First-principles data

TaSi5C6 (P3m1)
functional: GFN1-xTB (tight binding)
mean density of states in a window of roughly ±0.4 eV centred on EF: 0.227 states/eV per atom

Zr3Sn (Fm-3m), uniaxially strained by +4.5% along [111]
functional: SevenNet-0 (machine-learned potential)
lowest zone-center optical phonon frequency (negative if imaginary): 96.99 cm-1

H2FeO2, isolated sheet
functional: DFT-HSE06
magnetization M: 0.80 μ_B/atom

TlGaS2 (P3m1)
functional: PBE+D3(BJ)
average volume per atom: 24.1 Å^3/atom

Y3NTe3 (P-62m)
functional: PET-OMat-S (machine-learned potential)
Voigt–Reuss–Hill shear modulus: 22.21 GPa
isotropic Young's modulus in the Voigt–Reuss–Hill (VRH) scheme: 57.65 GPa
elastic stiffness coefficient c11: 85.30 GPa
elastic stiffness coefficient c12: 28.16 GPa
elastic stiffness coefficient c13: 23.75 GPa
elastic stiffness coefficient c33: 107.2 GPa

TiWCo4 (R-3m)
functional: DFT-PBEsol
magnetization M: 0.22 μ_B/atom

Sr2Ta2Ir4Ga (C2/m)
functional: PET-MAD-S 1.6 (machine-learned potential)
remark: without LO-TO splitting
highest phonon wavenumber at q = 0 (without LO–TO splitting): 276 cm-1

WMoSe3Te (P3m1)
functional: DFT-HSE06
computed Eg: 1.09 eV

BaMnSb2 (I4/mmm), uniaxially strained by -1.5% along [110]
functional: DFT-PBEsol
magnetization M: 0.00 μ_B/atom

CdSbS2Br (C2/m), uniaxially strained by +3% along [100]
functional: DFT-r2SCAN
lowest zone-center optical phonon frequency (negative if imaginary): 32.61 cm-1
⟨ε∞⟩: 7.109
mean long-wavelength refractive index: 2.666

ordered Ta0.5Nb0.5Ru (P4/mmm), (001) in-plane biaxial strain of -0.8%
functional: optB88-vdW
remark: doubtful
E_strain: 1.922 meV atom⁻¹

Zr5SiN8 (I-4)
functional: DFT-PBEsol
computed Eg: 1.56 eV

VPtSe4 (P2/m), at 6 GPa
functional: DFT-PBE
magnetization M: 0.22 μ_B/atom

ordered W0.5Mo0.5S2 (Pm), +2.25% equibiaxial strain in (001), other strain components zero
functional: PBE+D3(BJ)
remark: doubtful
me*: 0.55 m₀

W2MoGe2Si4 (Cm), uniaxially strained by -1.5% along [010]
functional: DFT-PBEsol
mean density of states in a window of roughly ±0.2 eV centred on EF: 0.141 states/eV per atom
E_strain: 3.597 meV atom⁻¹
axial stress under uniaxial loading (tensile positive): -5.522 GPa

HfCd (P4/nmm)
functional: LAK
computed Eg: 0.00 eV

Ga6SbAs5 (P3m1)
functional: MACE-MPA-0+D3(BJ) (machine-learned potential)
elastic stiffness coefficient c44: 27.17 GPa
Hill-averaged Poisson ratio: 0.301
empirically predicted hardness HV: 4.853 GPa
longitudinal sound velocity vl (polycrystalline): 4.608 km/s
isotropic aggregate VS: 2.460 km/s
θD from elastic constants: 284.3 K

SrLaFe4O7 (C2)
functional: PBE+U
formation energy: -2.19 eV/atom

Ru2Co2Ni (R3m)
functional: DFT-PBEsol
largest atomic spin magnetic moment: 1.689 Bohr magnetons

Na2TeO3 (Pma2), uniaxially strained by +0.75% along [100]
functional: PET-OMAD-S (machine-learned potential)
E_strain: 0.228 meV atom⁻¹
axial stress under uniaxial loading (tensile positive): 0.620 GPa

ZrTi2GeO8 (P2), uniaxially strained by -1.5% along [010]
functional: GLLB-SC
me*: 1.63 m₀

K2LiSbI6 (Fm-3m)
functional: DFT-PBEsol
computed Eg^dir: 2.123 eV

Y2InGaO6 (P-6m2)
functional: DFT-PBEsol
average volume per atom: 13.1 Å^3/atom

1T-HfSe2 (P-3m1), +1.5% biaxial strain in the (0001) plane
functional: r2SCAN+rVV10
remark: without LO-TO splitting
highest phonon wavenumber at q = 0 (without LO–TO splitting): 214 cm-1